Calculated properties

Formula, Symmetry, Method, B0 [GPa]
intermetallic FeNi₇, Fm3̄m, MACE-MPA-0 (machine-learned potential), 207
intermetallic LaPdBi₂, P4/nmm, SevenNet-l3i5 (machine-learned potential), 54
SrCaSb₂O₄Cl₂, Amm2, HISS+SOC, 56
beryllium copper tin telluride BeCu₂SnTe₄, I4̄, PET-OMat-S (machine-learned potential), 49
barium strontium silicide BaSrSi, F4̄3m, PET-OMat-S (machine-learned potential), 23
intermetallic Ir₂Ni, Immm, PET-OMAD-S (machine-learned potential), 339
intermetallic Mg₂Y₃Sn, P3̄m1, HSE06, 52
intermetallic CaMgAu₂Ga, I4̄m2, MACE-MPA-0 (machine-learned potential), 57
intermetallic TaMoW₃, I4mm, SevenNet-l3i5 (machine-learned potential), 278
strontium gold germanide Sr₂Au₃Ge, R3̄m, r2SCAN, 71
CdZnAl₃InO₈, Cm, SevenNet-l3i5 (machine-learned potential), 159
scandium zirconium gallium carbide Sc₂ZrGaC, P4/mmm, MACE-MPA-0 (machine-learned potential), 109
intermetallic LaAuGa₂, R3̄m, PBEsol, 83
francium yttrium oxide FrYO₂, P6₃/mmc, PBEsol, 87
palladium cobalt silicide PdCoSi₂, P2₁, MACE-MPA-0 (machine-learned potential), 197
Cd₄Al₂AsPN₈, Pm, PBEsol, 162
gallium orthoniobate, I4̄m2, PET-OMat-S+D3(BJ) (machine-learned potential), 170
Ca2AgAuCu2Si4, C222, PBEsol, 100
Sc6Sn2SiTe3, C2/m, PET-OMAD-S (machine-learned potential), 66
Al₂NP, Cm, PBEsol, 126
gold indium antimonide Au₂In₂Sb, P3̄m1, PBEsol, 74
sodium actinium lutetium sulfide Na₂AcLuS₄, P2/m, PBEsol, 43
CaTlO₆Cl, P312, LDA, 102
RbInPH, P6₃mc, PET-OMAD-S+D3(BJ) (machine-learned potential), 35
In₂GaAsSb₂, P3m1, SG4, 50
intermetallic Ir₅Cd, P4/mmm, HSE06, 289
Ru2CuAl3, Cmmm, HISS, 199
half-Heusler ZrRuTe, -, PBEsol, 157
Ca3BSbO3, P63/mmc, PBEsol, 65
CuGaSeTe, Cc, PET-OMat-S (machine-learned potential), 53
zirconium platinum gallium antimonide Zr₂Pt₂GaSb, I4̄2d, PET-OMAD-S (machine-learned potential), 143
Ba2Zn2GeSn, P-6m2, PBEsol, 43